First-principles data

Cu4TiSe4 in I-42m, No. 121, 300 K; r2SCAN meta-GGA; upper cut-off frequency enclosing 50% of the integrated spectral thermal conductivity κ(ω) 28 1/cm; upper cut-off frequency enclosing 90% of the integrated spectral thermal conductivity κ(ω) 56 1/cm